| formula | case | functional | distance from Br to Ga (the nearest Ga) [Å] | stretching force constant between Br and Ga (the nearest Ga) [eV/Å²] | distance from Br to Ga (the 2nd to 3rd nearest Ga) [Å] | stretching force constant between Br and Ga (the 2nd to 3rd nearest Ga) [eV/Å²] |
|---|---|---|---|---|---|---|
| monoclinic gallium(III) oxide | bromine-on-oxygen substitution, threefold (two octahedral Ga neighbors) O site, charge +1 | hybrid DFT (HSE06) | 2.39 | 5.6 | 2.44 | 4.7 |